At the SevenNet-l3i5 (machine-learned potential) level, VFePt2 [Pmmn] shows a formation energy from the elements of -0.4 eV/atom. At the DFT (r2SCAN) level, Pt2AgGa2 [P4/mbm] shows a formation energy from the elements of -0.5 eV/atom. According to hybrid DFT (HSE06), melilite-type Ba2MgGe2O7 has a formation energy from the elements of -2.5 eV/atom. At the hybrid DFT (HSE06) level, TiTa5NiPt [Pmm2, no. 25] shows a formation energy from the elements of -0.3 eV/atom. At the PET-OMat-S+D3(BJ) (machine-learned potential) level, an isolated sheet of Th2S2SeH2 [R-3m, no. 166] (layer count 1) shows a formation energy from the elements of -1.5 eV/atom. According to hybrid DFT (HSE06), Ba8AuIn2 [C2/m, no. 12] (remark: doubtful: it includes the strain energy of another functional's geometry) has a formation energy from the elements of -0.3 eV/atom. According to hybrid DFT (HSE06), rhombohedral LaGaO3 (remark: doubtful: it includes the strain energy of another functional's geometry) has a formation energy from the elements of -2.8 eV/atom. According to DFT (r2SCAN), Ag4TaVP2O12 [Cm] (remark: doubtful: it includes the strain energy of another functional's geometry) has a formation energy from the elements of -1.9 eV/atom. According to DFT (PBEsol), BaGe7As12 [R-3, no. 148] has a formation energy from the elements of -0.1 eV/atom. At the hybrid DFT (HSE06) level, SrCaMgAsSb [Cmc21, no. 36] shows a formation energy from the elements of -1.1 eV/atom. At the hybrid DFT (HSE06) level, CaY2O2 [I4/mmm, no. 139] (remark: doubtful: it includes the strain energy of another functional's geometry) shows a formation energy from the elements of -2.4 eV/atom. At the SevenNet-l3i5 (machine-learned potential) level, ZrPtNiPd3 [R3m, no. 160] shows a formation energy from the elements of -0.4 eV/atom. According to PET-OMat-S+D3(BJ) (machine-learned potential), PbCd2SeTe2 [Cm, no. 8] has a formation energy from the elements of -0.3 eV/atom. According to DFT (PBEsol), VO2 [I4/m, no. 87] has a formation energy from the elements of -2.4 eV/atom. In experiments on V2O4 (P21/c), the formation enthalpy is -342 kcal/mol (298 K). According to DFT (PBEsol), Sr4SiGe3F4 [Pm, no. 6] has a formation energy from the elements of -2.2 eV/atom. At the MACE-MPA-0 (machine-learned potential) level, SrIn2SnO6 [R-3, no. 148] shows a formation energy from the elements of -2.0 eV/atom.